Simulation summary

## C28H38Cl2Cu2N2P2PtS2 in #2
r2SCAN+rVV10 results
Pugh's ductility index (B/G): 2.21
longitudinal speed of sound: 3.10 km/s
shear wave velocity: 1.65 km/s
average sound velocity: 1.84 km/s
Θ_D: 249 K
glass limit of κ_lat: 0.74 W m-1 K-1

## Ga2CuTe4 in #111
r2SCAN+rVV10 results
remark: metallic, and in good metals electrons carry most of the heat
Pugh's ductility index (B/G): 2.40
longitudinal speed of sound: 3.31 km/s
shear wave velocity: 1.71 km/s
average sound velocity: 1.92 km/s
Θ_D: 186 K
glass limit of κ_lat: 0.40 W m-1 K-1